First-principles data

We ran DFT (r2SCAN) on Ti3Pd3Ge2Si (P-62m) and found that its formation energy per atom is -0.8 eV/atom.

We ran hybrid DFT (HSE06) on YZrN2(110) surface (P4/mmm) (film 9.4 angstroms in thickness) and found that its calculated VBM–CBM gap is 0.0 eV.

When Ti3Pb (Cmcm) is calculated with vdW-DF-C09, the density of states within about 0.4 eV of the Fermi energy is 1.247 states/eV per atom.

When a fluorine-on-oxygen substitution (F_O) (3-fold site) in β-cobalt sulfate (1/32 substitution) is calculated with r²SCAN+rVV10 (remark: not the ground state), the net magnetic moment of the simulation cell (spin only) is 23 μ_B and the largest single-site spin moment (m_max) is 2.627 μ_B.